Calculations on a neutral Zn vacancy (4-fold site) in Ba2MgZn3Al4 [P-4m2] (30-atom cell) with DFT-HSE06 yield a density of states within about 0.4 eV of the Fermi level of 0.430 states/eV per atom.
Calculations on tetragonal Y$_{2}$CoNi$_{3}$Ga$_{4}$ intermetallic [P$\bar{4}$m2] with DFT-HSE06 yield a density of states within about 0.4 eV of the Fermi level of 0.459 states/eV per atom.
Calculations on the $\mathrm{Ag_{Pd}}$ defect (site 1 of 3) in tetragonal La$_{2}$Pd$_{4}$Ge$_{3}$Si [P$\bar{4}$m2] (1/16 substitution) with DFT-r2SCAN yield a density of states within about 0.4 eV of the Fermi level of 0.475 states/eV per atom.
Calculations on hexagonal WAl$_{5}$ intermetallic [P6$_{3}$22] with HSE12s yield a density of states within about 0.4 eV of the Fermi level of 0.159 states/eV per atom.
With DFT (LDA), we obtain for A15 Nb3Al [Pm-3n] a density of states within about 0.4 eV of the Fermi level of 1.282 states/eV per atom.
Calculations on the $\mathrm{V_{Ti}}^{0}$ defect in tetragonal TiMo$_{5}$Ir$_{2}$ intermetallic [P$\bar{4}$m2] (32-atom simulation cell) with DFT-r2SCAN yield a density of states within about 0.4 eV of the Fermi level of 0.909 states/eV per atom.
Calculations on the $\mathrm{Zn_{Hf}}^{0}$ defect (next to 3 Hf, 1 Sc and 12 Zn) in trigonal ScHf$_{3}$Zn$_{8}$ intermetallic [P3m1] (36-atom simulation cell) with DFT-PBEsol yield a density of states within about 0.4 eV of the Fermi level of 0.770 states/eV per atom.
With DFT-PBEsol, we obtain for the $\mathrm{V_{Zn}}^{0}$ defect in Ti$_{3}$ZnC$_{2}$ MAX phase (48-atom simulation cell) a density of states within about 0.4 eV of the Fermi level of 0.523 states/eV per atom.